Sn substituting for In in Gd3InO6 [Cmc21] (1 in 4) was studied in r²SCAN, where its ΔE_sub equals 1.17 eV.
Within r2SCAN+SOC, the (11-20) surface plane of trigonal Y3PdAg2 intermetallic [P-3m1] (7.5 Å thick layer) is found to have a mean density of states in a window of roughly ±0.2 eV centred on E_F of 0.844 states/eV per atom.
Within OFR2, the neutral point defect O_{i} in rock-salt PbPo (supercell of 32 atoms, under polonium-rich conditions) (remark: doubtful: it includes the strain energy of another functional's geometry) is found to have an E_form of -0.02 eV.
tetragonal Cs2AsF5 [I4mm] was studied in GGA-PBEsol, where its arithmetic mean of the Voigt and Reuss shear moduli equals 6.84 GPa, its modulus of elasticity (Hill average) equals 18.08 GPa, its elastic stiffness constant C11 equals 24.14 GPa, its elastic stiffness constant C12 equals 10.24 GPa and its elastic stiffness constant C13 equals 13.52 GPa.
Within SOGGA, the point defect Ni_{Ta} in WC-type TaN (site fraction 1/18) (remark: doubtful: it includes the strain energy of another functional's geometry) is found to have a ΔE_sub of 3.53 eV.
Within N12, the point defect Cl_{O} (2-fold site) in orthorhombic SrV3O7 (strontium vanadium oxide) [Pmmn] (site fraction 1/28) is found to have a cell spin magnetic moment of 13 μ_B and a largest atomic spin magnetic moment of 1.785 μ_B.
Within GGA-PBEsol, tetragonal Si4C(110) surface [I41/amd] (9.9 Å thick layer) is found to have a surface energy γ of 1.11 J/m^2.
Within GGA-PBEsol, tetragonal YRu2Ge2 (yttrium ruthenium germanide) [I4/mmm] is found to have a mean density of states in a window of roughly ±0.2 eV centred on E_F of 0.562 states/eV per atom.
Within r2SCAN+SOC, the point defect Sb_{S} in rhombohedral Ti2S3 (titanium sulfide) [R-3] (site fraction 1/18) is found to have a mean density of states in a window of roughly ±0.4 eV centred on E_F of 0.601 states/eV per atom.
Within r2SCAN+rVV10, tetragonal FeCo2Pt3Ni2 intermetallic [P4mm] (remark: doubtful: it includes the strain energy of another functional's geometry) is found to have a formation energy per atom of -0.12 eV/atom.
W substituting for Mo (site 2 of 2) in Cu3Mo2O9 [P-1] (1 in 4) was studied in GGA-PBEsol (remark: doubtful: two programs disagree under PBEsol), where its mean density of states in a window of roughly ±0.4 eV centred on E_F equals 0.212 states/eV per atom and its cell spin magnetic moment equals 3.956 μ_B.
tetragonal TaAgO3(101) surface (9.6 Å thick layer) was studied in HSEsol, where its E_vac − E_CBM equals 3.77 eV.
Within SevenNet-l3i5 (machine-learned potential), the (100) surface plane of tetragonal CoNi2Cu intermetallic [I4/mmm] (7.0 Å thick layer) is found to have a surface energy γ of 2.12 J/m^2.
The (11-20) surface plane of rhombohedral Ru2PtNiAl4 intermetallic [R-3m] (6.3 Å thick layer) was studied in HSE, where its mean density of states in a window of roughly ±0.2 eV centred on E_F equals 0.367 states/eV per atom.
Fe substituting for Mn in YCuMnTe3 [Cmcm] (1 in 6) was studied in LDA (remark: doubtful: the run may have ended in a false, metastable or unconverged electronic or spin state), where its mean density of states in a window of roughly ±0.4 eV centred on E_F equals 0.404 states/eV per atom, its spin polarization ratio near the Fermi energy equals -5.38 % and its cell spin magnetic moment equals 24.27 μ_B.
Within GGA-PBEsol, the point defect Sb_{Sn} (site 1 of 3) in monoclinic HfSn3O8 (hafnium tin oxide) [Cm] (site fraction 1/9) is found to have a ΔE_sub of 1.59 eV.